Simulation summary

a-As33Se67 (at.%) | r2SCAN+rVV10 (remark: a learned potential made the glass; its conductivities tend to be high) | Cahill–Pohl κ_min at 300 K: 0.25 W/(m·K) | high-temperature amorphous limit of thermal conductivity (Cahill–Pohl): 0.26 W/(m·K) | P-wave velocity V_P: 2.14 km/s | transverse sound velocity: 1.12 km/s
a-La0.54Hf0.46O1.368N0.241 | r2SCAN+rVV10 (remark: a learned potential made the glass) | Cahill–Pohl κ_min at 300 K: 0.74 W/(m·K) | high-temperature amorphous limit of thermal conductivity (Cahill–Pohl): 0.80 W/(m·K) | P-wave velocity V_P: 4.37 km/s | transverse sound velocity: 2.22 km/s